DFT results

When a neutral V<sub>Mg</sub> center (next to 1 Ga, 10 Mg and 1 Sn) in hexagonal Mg<sub>14</sub>GaSn in #187 (32 atoms per supercell, pure elements as reference) is calculated with r2SCAN+rVV10 (remark: doubtful: it includes the strain energy of another functional's geometry), the formation energy is 0.8 eV.

When a neutral V<sub>Pd</sub> center (site 2 of 5) in tetragonal MnPd<sub>14</sub>Ag in #123 (32 atoms per supercell, pure elements as reference) is calculated with r2SCAN, the formation energy is 1.2 eV.

When a neutral Ir-on-V antisite in VMnIr2 in P4/mmm (32-atom cell, from the pure elements) is calculated with r2SCAN (remark: doubtful), the formation energy is 1.5 eV.

We ran HSE06 on a neutral V<sub>Zr</sub> center (11-fold site) in trigonal Zr<sub>6</sub>PdTe<sub>2</sub> in #157 (27 atoms per supercell, pure elements as reference) (remark: doubtful: it includes the strain energy of another functional's geometry) and found that its formation energy is 2.1 eV.

When a neutral In<sub>Ni</sub> center (next to 8 Ni and 4 V) in tetragonal VNi<sub>6</sub>In in #123 (32 atoms per supercell, pure elements as reference) is calculated with HSE06 (remark: doubtful: it includes the strain energy of another functional's geometry), the formation energy is 1.3 eV.

When a neutral F interstitial in RbInP in C2/m (36-atom cell, from the pure elements) is calculated with PBEsol, the formation energy is -3.3 eV.

We ran PET-OMat-S (machine-learned potential) on a neutral V<sub>Ag</sub> center in tetragonal silver tetrabromomercurate (Ag<sub>2</sub>HgBr<sub>4</sub>) in #121 (35 atoms per supercell, pure elements as reference) and found that its formation energy is 0.7 eV.

We ran r2SCAN+rVV10 on a neutral Si<sub>B</sub> center in tetragonal LaMn<sub>2</sub>BSi<sub>2</sub> in #123 (24 atoms per supercell, pure elements as reference) (remark: doubtful) and found that its formation energy is 1.4 eV.

When a neutral F vacancy (site 3 of 3) in CrF5 in C2/c (36-atom cell, Cr-rich) is calculated with HSE06 (remark: doubtful: it includes the strain energy of another functional's geometry), the formation energy is -2.6 eV.

We ran PBEsol on a neutral Rh<sub>In</sub> center in tetragonal MnRh<sub>2</sub>In in #123 (32-atom supercell at -1% equibiaxial strain parallel to (001), pure elements as reservoirs) and found that its formation energy is 1.7 eV.

We ran PET-OMat-S (machine-learned potential) on a neutral V<sub>Rh</sub> center in tetragonal LaRhPdGa<sub>2</sub> in #129 (30 atoms per supercell, pure elements as reference) and found that its formation energy is 1.6 eV.

We ran r2SCAN on a neutral Se<sub>Te</sub> center in rhombohedral Rb<sub>3</sub>NbSeTe<sub>3</sub> in #160 (32 atoms per supercell, pure elements as reference) and found that its formation energy is -0.6 eV.

When a neutral V<sub>Ni</sub> center in orthorhombic Ir<sub>2</sub>Ni in #62 (24-atom cell, Ir-rich growth conditions) is calculated with MACE-MPA-0 (machine-learned potential), the formation energy is 1.8 eV.

When a neutral Al<sub>Pt</sub> center in rhombohedral YPt<sub>2</sub>Al in #166 (32 atoms per supercell, pure elements as reference) is calculated with optB86b-vdW (remark: doubtful: it includes the strain energy of another functional's geometry), the formation energy is 0.9 eV.

We ran r2SCAN+SOC on a neutral V<sub>Rh</sub> center in tetragonal ScRhAu<sub>2</sub> in #123 (32 atoms per supercell, pure elements as reference) (remark: doubtful: it includes the strain energy of another functional's geometry) and found that its formation energy is 1.8 eV.

We ran PET-OMat-S (machine-learned potential) on a neutral Pd vacancy (next to 5 Au, 4 Pd and 3 Sc) in Sc2Pd5Au5 in C2/m (36-atom cell, from the pure elements) and found that its formation energy is 1.4 eV.